## Ru5Rh4Pt (space group Pm), neutral ruthenium monovacancy (VRu) (site 4 of 5), 40-atom simulation cell, with respect to the elemental phases
HSE results
remark: doubtful: it includes the strain energy of another functional's geometry
defect formation energy: 1.60 eV

## HgAsP (space group P3m1), (11-20) surface, film 5.2 angstroms in thickness
GGA-PBEsol results
conduction band minimum below the vacuum level: 3.83 eV

## Ir2NiO6 (space group P42/mnm), (001) surface, 13.9 Å film
HSE results
remark: doubtful: it includes the strain energy of another functional's geometry
surface energy σ: 1.78 J/m²

## LaTa2Ir2 (space group I4/mmm)
optB88-vdW results
electronic DOS in a window of about ±0.4 eV centered on the Fermi energy: 0.621 states/eV per atom

## KPdH (space group Cmcm)
r2SCAN+SOC results
remark: doubtful: it includes the strain energy of another functional's geometry
formation energy: -0.26 eV per atom

## NbRu3Ni2Al4 (space group Amm2), neutral niobium monovacancy (VNb), supercell of 40 atoms
GGA-PBEsol results
electronic DOS in a window of about ±0.4 eV centered on the Fermi energy: 0.342 states/eV per atom

## NiAgCu2 (space group I4/mmm), (100) surface, 7.5 Å film
HSE results
remark: doubtful
electronic DOS in a window of about ±0.2 eV centered on the Fermi energy: 0.305 states/eV per atom

## Ag2HgSnSe4 (space group Pmn21)
HSE results
calculated maximum gap around the Fermi energy: 0.432 eV
calculated gap between the highest occupied and lowest unoccupied levels: 0.432 eV

## YPd9In2 (space group P4/mmm), neutral yttrium antisite on the indium site (YIn), supercell of 24 atoms
GGA-PBEsol results
electronic DOS in a window of about ±0.4 eV centered on the Fermi energy: 0.658 states/eV per atom

## FeCo4Pd5 (space group Pmmm)
PET-OMat-S (machine-learned potential) results
formation energy: 0.04 eV per atom

## W2NiB2 (space group Immm), Al substituting for B, 1 in 14
HSE results
electronic DOS in a window of about ±0.4 eV centered on the Fermi energy: 0.232 states/eV per atom

## Hf2RhZn (space group P4/mmm), (110) surface, film 11.6 angstroms in thickness
HSE results
electron work function: 4.19 eV

## Rh4CoAl5 (space group P4/mmm)
HSE results
magnetic moment per atom: 0.09 μ_B/atom

## Ti2Te3 (space group C2/m)
PET-MAD-S 1.6 (machine-learned potential) results
formation energy: -0.84 eV per atom

## NpAsSe (space group P4/nmm), neutral Np vacancy, 24-atom cell, from the pure elements
SOGGA results
remark: doubtful: it includes the strain energy of another functional's geometry
defect formation energy: 2.48 eV

## Tl2Cu2SnSe4 (space group Fmm2), (110) surface, film 4.0 angstroms in thickness
SOGGA results
ionisation energy: 5.11 eV

## Co2PtNi3 (space group R-3m)
PET-OMat-S (machine-learned potential) results
softest optical mode frequency at q = 0 (negative if unstable): 90.80 1/cm

## CaNi3Sb2 (space group C2/m), (100) surface, 14.2 Å film
HSE results
calculated Eg: 0.00 eV

## Ta2Mo (space group P4/nmm), W substituting for Mo, 1 in 8
GGA-PBEsol results
electronic DOS in a window of about ±0.4 eV centered on the Fermi energy: 0.912 states/eV per atom

## VMoO5 (space group Cm), (010) surface, film 3.7 angstroms in thickness
r²SCAN results
ionisation energy: 5.92 eV

## BaAuGe (space group P63/mmc), rubidium substitutional on barium (RbBa), with 12.5% rubidium
HISS results
electronic DOS in a window of about ±0.4 eV centered on the Fermi energy: 0.536 states/eV per atom

## MgZn2P2 (space group P-3m1), (11-20) surface, film 7.8 angstroms in thickness
GGA-PBEsol results
surface energy σ: 0.87 J/m²

## Zr3GeO8 (space group I-42m), phosphorus substitutional on germanium (PGe), 1 in every 4 substituted
GAM results
remark: doubtful: it includes the strain energy of another functional's geometry
substitution energy E_sub: 0.33 eV

## Al2TeSe4 (space group I4/m)
r2SCAN+D3(BJ) results
conduction-band effective mass: 0.80 mₑ